First-principles data

As4HfLa2Sc [P2/m, #10] by r2SCAN -> imaginary dielectric function ε2 (interband only) at 3 eV 11, imaginary dielectric function ε2 (interband only) at 5 eV 9.8
Ge6La2Rh [P-3m1, #164] by r2SCAN -> imaginary dielectric function ε2 (interband only) at 0.5 eV 38, imaginary dielectric function ε2 (interband only) at 0.75 eV 39, imaginary dielectric function ε2 (interband only) at 1 eV 49, imaginary dielectric function ε2 (interband only) at 1.25 eV 44, imaginary dielectric function ε2 (interband only) at 1.5 eV 34, imaginary dielectric function ε2 (interband only) at 2 eV 27
PdPt5Zr2 [Pbam, #55] by r2SCAN -> imaginary dielectric function ε2 (interband only) at 3 eV 31, imaginary dielectric function ε2 (interband only) at 5 eV 9.5
Ba2InGa4Ge3 [P-4m2] by r2SCAN -> imaginary dielectric function ε2 (interband only) at 0.5 eV 60, imaginary dielectric function ε2 (interband only) at 0.75 eV 43, imaginary dielectric function ε2 (interband only) at 1 eV 30, imaginary dielectric function ε2 (interband only) at 1.25 eV 25, imaginary dielectric function ε2 (interband only) at 1.5 eV 22, imaginary dielectric function ε2 (interband only) at 2 eV 23